Simulation summary

We ran r²SCAN+rVV10 on the etch step (*N)2(*NH)GaBr → the surface without it + GaBr(g) (GaBr leaving; once the site has reacted with 1 HBr) on bare GaN(10-10) (0.99 nm² cell) (remark: not checked against measurements) and found that its rxn energy (to sep. products) is 6.65 eV and its desorption energy of the gas-phase product is 3.17 eV.